First-principles data

According to r2SCAN meta-GGA, CrAl7 [Cmmm] has a net magnetic moment of 0.0 μB per atom. At the r2SCAN meta-GGA level, Ca3Al2P4 [C2/c] shows a net magnetic moment of 0.0 μB per atom. According to r2SCAN meta-GGA, Cu5S4 [I-42m] has a net magnetic moment of 0.0 μB per atom. At the r²SCAN+U level, O1-NiO2 [P-3m1] shows a net magnetic moment of 0.0 μB per atom.